DFT results

Within detailed balance with unit sticking on RPBE//rev-vdW-DF2, CH3NH2 adsorbed on Si-terminated TiSi(210) (axes b < c < a) (remark: the same calculation in rev-vdW-DF2 missed its lab check on binding energies) is found to have a base-10 logarithm of the desorption rate constant in s⁻¹ at 200 °C of 9.1, a base-10 logarithm of the desorption rate constant in s⁻¹ at 300 °C of 10.3 and a base-10 logarithm of the desorption rate constant in s⁻¹ at 400 °C of 11.1. cyclo[CH(CH₂CH₃)CH₂CH₂CH₂CH₂CH₂]* on Mo(110) was studied in detailed balance with unit sticking on r2SCAN+rVV10//rev-vdW-DF2 (remark: the same calculation in rev-vdW-DF2 missed its lab check on binding energies), where its base-10 logarithm of the desorption rate constant in s⁻¹ at 200 °C equals 6.2, its base-10 logarithm of the desorption rate constant in s⁻¹ at 300 °C equals 7.9 and its base-10 logarithm of the desorption rate constant in s⁻¹ at 400 °C equals 9.2. NiI₂_ads on nickel (111) was studied in detailed balance with unit sticking on RPBE//rev-vdW-DF2 (remark: the same calculation in rev-vdW-DF2 missed its lab check on binding energies), where its base-10 logarithm of the desorption rate constant in s⁻¹ at 200 °C equals -8.6, its base-10 logarithm of the desorption rate constant in s⁻¹ at 300 °C equals -4.1 and its base-10 logarithm of the desorption rate constant in s⁻¹ at 400 °C equals -1.0. AlBrCl₂ adsorbed at the Al-terminated γ-TiAl(110) surface was studied in detailed balance with unit sticking on r2SCAN+rVV10//rev-vdW-DF2 (remark: the same calculation in rev-vdW-DF2 missed its lab check on binding energies; the slab's lower magnetic state isn't used), where its base-10 logarithm of the desorption rate constant in s⁻¹ at 200 °C equals -5.2, its base-10 logarithm of the desorption rate constant in s⁻¹ at 300 °C equals -1.3 and its base-10 logarithm of the desorption rate constant in s⁻¹ at 400 °C equals 1.3. Within detailed balance with unit sticking on r2SCAN+rVV10//rev-vdW-DF2, SiI3OH adsorbed on Si-terminated hexagonal MoSi2(10-11) (remark: the same calculation in rev-vdW-DF2 missed its lab check on binding energies) is found to have a base-10 logarithm of the desorption rate constant in s⁻¹ at 200 °C of 9.9, a base-10 logarithm of the desorption rate constant in s⁻¹ at 300 °C of 11.3 and a base-10 logarithm of the desorption rate constant in s⁻¹ at 400 °C of 12.2. RhF₄ adsorbed on the Al/Rh-terminated RhAl(110) surface was studied in detailed balance with unit sticking on RPBE//rev-vdW-DF2 (remark: the same calculation in rev-vdW-DF2 missed its lab check on binding energies), where its base-10 logarithm of the desorption rate constant in s⁻¹ at 200 °C equals -36.1, its base-10 logarithm of the desorption rate constant in s⁻¹ at 300 °C equals -26.6 and its base-10 logarithm of the desorption rate constant in s⁻¹ at 400 °C equals -20.0. AlH(CH₃)Br adsorbed on the Al/Sc-terminated Al₃Sc(111) surface was studied in detailed balance with unit sticking on rev-vdW-DF2 (remark: this method missed its lab check on binding energies; some starts fell apart, so it may be short-lived), where its base-10 logarithm of the desorption rate constant in s⁻¹ at 200 °C equals -1.3, its base-10 logarithm of the desorption rate constant in s⁻¹ at 300 °C equals 1.9 and its base-10 logarithm of the desorption rate constant in s⁻¹ at 400 °C equals 4.1. Within detailed balance with unit sticking on RPBE//rev-vdW-DF2, CH₂CCO_ads on rhodium (111) (remark: the same calculation in rev-vdW-DF2 missed its lab check on binding energies) is found to have a base-10 logarithm of the desorption rate constant in s⁻¹ at 200 °C of -3.5, a base-10 logarithm of the desorption rate constant in s⁻¹ at 300 °C of 0.2 and a base-10 logarithm of the desorption rate constant in s⁻¹ at 400 °C of 2.8. CH₂NH_ads on ruthenium (10-15) was studied in detailed balance with unit sticking on rev-vdW-DF2 (remark: this method missed its lab check on binding energies), where its base-10 logarithm of the desorption rate constant in s⁻¹ at 200 °C equals -7.0, its base-10 logarithm of the desorption rate constant in s⁻¹ at 300 °C equals -2.8 and its base-10 logarithm of the desorption rate constant in s⁻¹ at 400 °C equals 0.1. AlH₂Cl_ads on iridium (111) was studied in detailed balance with unit sticking on RPBE//rev-vdW-DF2 (remark: the same calculation in rev-vdW-DF2 missed its lab check on binding energies; a bond is so stretched that an adsorbate may be little more than its pieces), where its base-10 logarithm of the desorption rate constant in s⁻¹ at 200 °C equals -19.1, its base-10 logarithm of the desorption rate constant in s⁻¹ at 300 °C equals -12.9 and its base-10 logarithm of the desorption rate constant in s⁻¹ at 400 °C equals -8.6. CpH on the Co/Si-terminated CoSi(100) surface was studied in detailed balance with unit sticking on optB88-vdW//rev-vdW-DF2 (remark: the same calculation in rev-vdW-DF2 missed its lab check on binding energies), where its base-10 logarithm of the desorption rate constant in s⁻¹ at 200 °C equals 3.4, its base-10 logarithm of the desorption rate constant in s⁻¹ at 300 °C equals 6.0 and its base-10 logarithm of the desorption rate constant in s⁻¹ at 400 °C equals 7.8. Within detailed balance with unit sticking on optB88-vdW//rev-vdW-DF2, SiH₃F surface species on a NbSi₂(10-12) slab with silicon termination (remark: the same calculation in rev-vdW-DF2 missed its lab check on binding energies; some starts fell apart, so it may be short-lived) is found to have a base-10 logarithm of the desorption rate constant in s⁻¹ at 200 °C of 8.0, a base-10 logarithm of the desorption rate constant in s⁻¹ at 300 °C of 9.5 and a base-10 logarithm of the desorption rate constant in s⁻¹ at 400 °C of 10.6. Within detailed balance with unit sticking on RPBE//rev-vdW-DF2, MoOCl₄ surface species on a Mo₅Si₃(110) slab with silicon termination (remark: the same calculation in rev-vdW-DF2 missed its lab check on binding energies) is found to have a base-10 logarithm of the desorption rate constant in s⁻¹ at 200 °C of 3.2, a base-10 logarithm of the desorption rate constant in s⁻¹ at 300 °C of 5.8 and a base-10 logarithm of the desorption rate constant in s⁻¹ at 400 °C of 7.7. CH₃N(CH₃)CH₂C(CH₃)O_ads on copper (111) was studied in detailed balance with unit sticking on rev-vdW-DF2 (remark: this method missed its lab check on binding energies), where its base-10 logarithm of the desorption rate constant in s⁻¹ at 200 °C equals 9.5, its base-10 logarithm of the desorption rate constant in s⁻¹ at 300 °C equals 10.9 and its base-10 logarithm of the desorption rate constant in s⁻¹ at 400 °C equals 11.9. Within detailed balance with unit sticking on RPBE//rev-vdW-DF2, PF₃_ads on cobalt (0001) (remark: the same calculation in rev-vdW-DF2 missed its lab check on binding energies) is found to have a base-10 logarithm of the desorption rate constant in s⁻¹ at 200 °C of 8.3, a base-10 logarithm of the desorption rate constant in s⁻¹ at 300 °C of 9.7 and a base-10 logarithm of the desorption rate constant in s⁻¹ at 400 °C of 10.6. cyclo[C(CH3)CH2CH2CH2CH] adsorbed on Si-terminated PtSi(011) (axes b < a < c) was studied in detailed balance with unit sticking on rev-vdW-DF2 (remark: this method missed its lab check on binding energies), where its base-10 logarithm of the desorption rate constant in s⁻¹ at 200 °C equals 0.2, its base-10 logarithm of the desorption rate constant in s⁻¹ at 300 °C equals 3.4 and its base-10 logarithm of the desorption rate constant in s⁻¹ at 400 °C equals 5.6. SiBr₂I₂ on Si-terminated C54-TiSi₂(111) was studied in detailed balance with unit sticking on rev-vdW-DF2 (remark: this method missed its lab check on binding energies), where its base-10 logarithm of the desorption rate constant in s⁻¹ at 200 °C equals 10.9, its base-10 logarithm of the desorption rate constant in s⁻¹ at 300 °C equals 12.0 and its base-10 logarithm of the desorption rate constant in s⁻¹ at 400 °C equals 12.7. Within detailed balance with unit sticking on optB88-vdW//rev-vdW-DF2, tmeda adsorbed on Ni/Si-terminated NiSi(010) (axes b < a < c) (tmeda: tetramethylethylenediamine) (remark: the same calculation in rev-vdW-DF2 missed its lab check on binding energies) is found to have a base-10 logarithm of the desorption rate constant in s⁻¹ at 200 °C of 3.7, a base-10 logarithm of the desorption rate constant in s⁻¹ at 300 °C of 6.4 and a base-10 logarithm of the desorption rate constant in s⁻¹ at 400 °C of 8.2. Within detailed balance with unit sticking on optB88-vdW//rev-vdW-DF2, CH₃Cl surface species on an WSi₂(112) slab (tetragonal, Si-terminated) (remark: the same calculation in rev-vdW-DF2 missed its lab check on binding energies) is found to have a base-10 logarithm of the desorption rate constant in s⁻¹ at 200 °C of 10.7, a base-10 logarithm of the desorption rate constant in s⁻¹ at 300 °C of 11.2 and a base-10 logarithm of the desorption rate constant in s⁻¹ at 400 °C of 11.6. HCHO surface species on a CoSi₂(111) slab with silicon termination was studied in detailed balance with unit sticking on rev-vdW-DF2 (remark: this method missed its lab check on binding energies), where its base-10 logarithm of the desorption rate constant in s⁻¹ at 200 °C equals 5.4, its base-10 logarithm of the desorption rate constant in s⁻¹ at 300 °C equals 7.5 and its base-10 logarithm of the desorption rate constant in s⁻¹ at 400 °C equals 8.9. the MoO₂Cl adsorbate on the mixed molybdenum/nitrogen termination of beta-Mo₂N(001) was studied in detailed balance with unit sticking on RPBE//rev-vdW-DF2 (remark: the same calculation in rev-vdW-DF2 missed its lab check on binding energies), where its base-10 logarithm of the desorption rate constant in s⁻¹ at 200 °C equals -21.0, its base-10 logarithm of the desorption rate constant in s⁻¹ at 300 °C equals -14.0 and its base-10 logarithm of the desorption rate constant in s⁻¹ at 400 °C equals -9.2. Within detailed balance with unit sticking on rev-vdW-DF2, SiFI3 adsorbed on Ru/Si-terminated CsCl-type RuSi(110) (remark: this method missed its lab check on binding energies; some starts fell apart, so it may be short-lived) is found to have a base-10 logarithm of the desorption rate constant in s⁻¹ at 200 °C of 6.0, a base-10 logarithm of the desorption rate constant in s⁻¹ at 300 °C of 7.9 and a base-10 logarithm of the desorption rate constant in s⁻¹ at 400 °C of 9.2. Al(C₂H₅)₂Cl adsorbed on the Al/Ir-terminated IrAl(110) surface was studied in detailed balance with unit sticking on rev-vdW-DF2 (remark: this method missed its lab check on binding energies), where its base-10 logarithm of the desorption rate constant in s⁻¹ at 200 °C equals -2.8, its base-10 logarithm of the desorption rate constant in s⁻¹ at 300 °C equals 1.0 and its base-10 logarithm of the desorption rate constant in s⁻¹ at 400 °C equals 3.6. Within detailed balance with unit sticking on r2SCAN+rVV10//rev-vdW-DF2, AlHF₂ surface species on an Al₃Ta(110) slab with aluminum termination (remark: the same calculation in rev-vdW-DF2 missed its lab check on binding energies) is found to have a base-10 logarithm of the desorption rate constant in s⁻¹ at 200 °C of -7.5, a base-10 logarithm of the desorption rate constant in s⁻¹ at 300 °C of -3.2 and a base-10 logarithm of the desorption rate constant in s⁻¹ at 400 °C of -0.2. Within detailed balance with unit sticking on optB88-vdW//rev-vdW-DF2, Al(N(CH3)2)(C2H5)2 adsorbed on Al-terminated Al3Ti(110) (remark: the same calculation in rev-vdW-DF2 missed its lab check on binding energies; some starts fell apart, so it may be short-lived) is found to have a base-10 logarithm of the desorption rate constant in s⁻¹ at 200 °C of -0.3, a base-10 logarithm of the desorption rate constant in s⁻¹ at 300 °C of 3.0 and a base-10 logarithm of the desorption rate constant in s⁻¹ at 400 °C of 5.4. Within detailed balance with unit sticking on rev-vdW-DF2, AlCl2F adsorbed on Al/Ni-terminated NiAl(110) (remark: this method missed its lab check on binding energies) is found to have a base-10 logarithm of the desorption rate constant in s⁻¹ at 200 °C of -1.2, a base-10 logarithm of the desorption rate constant in s⁻¹ at 300 °C of 1.9 and a base-10 logarithm of the desorption rate constant in s⁻¹ at 400 °C of 4.1. Within detailed balance with unit sticking on r2SCAN+rVV10//rev-vdW-DF2, surface-bound CH₃N(CH₃)CH₂CHCH₂ on aluminum-terminated θ-CuAl₂(001) (remark: the same calculation in rev-vdW-DF2 missed its lab check on binding energies) is found to have a base-10 logarithm of the desorption rate constant in s⁻¹ at 200 °C of -1.6, a base-10 logarithm of the desorption rate constant in s⁻¹ at 300 °C of 2.0 and a base-10 logarithm of the desorption rate constant in s⁻¹ at 400 °C of 4.6. Within detailed balance with unit sticking on optB88-vdW//rev-vdW-DF2, cyclo[CH(CH2CH3)CH2CH2CH2CH2] adsorbed on Al-terminated RuAl(100) (remark: the same calculation in rev-vdW-DF2 missed its lab check on binding energies) is found to have a base-10 logarithm of the desorption rate constant in s⁻¹ at 200 °C of 9.8, a base-10 logarithm of the desorption rate constant in s⁻¹ at 300 °C of 11.0 and a base-10 logarithm of the desorption rate constant in s⁻¹ at 400 °C of 11.7. Within detailed balance with unit sticking on r2SCAN+rVV10//rev-vdW-DF2, CH₃CHCH₂ adsorbed on Si-terminated IrSi(011) (axes b < a < c) (remark: the same calculation in rev-vdW-DF2 missed its lab check on binding energies) is found to have a base-10 logarithm of the desorption rate constant in s⁻¹ at 200 °C of 3.3, a base-10 logarithm of the desorption rate constant in s⁻¹ at 300 °C of 5.9 and a base-10 logarithm of the desorption rate constant in s⁻¹ at 400 °C of 7.6. Within detailed balance with unit sticking on r2SCAN+rVV10//rev-vdW-DF2, cyclo[CH2CH2CH2CHCH] adsorbed on Sc/Si-terminated ScSi(010) (axes c < a < b) (remark: the same calculation in rev-vdW-DF2 missed its lab check on binding energies; the program warned about an electronic state) is found to have a base-10 logarithm of the desorption rate constant in s⁻¹ at 200 °C of 7.3, a base-10 logarithm of the desorption rate constant in s⁻¹ at 300 °C of 9.0 and a base-10 logarithm of the desorption rate constant in s⁻¹ at 400 °C of 10.2. the SiCl₄ adsorbate on the Si termination of HfSi(210) (axis convention b < c < a) was studied in detailed balance with unit sticking on optB88-vdW//rev-vdW-DF2 (remark: the same calculation in rev-vdW-DF2 missed its lab check on binding energies), where its base-10 logarithm of the desorption rate constant in s⁻¹ at 200 °C equals 8.6, its base-10 logarithm of the desorption rate constant in s⁻¹ at 300 °C equals 9.8 and its base-10 logarithm of the desorption rate constant in s⁻¹ at 400 °C equals 10.6.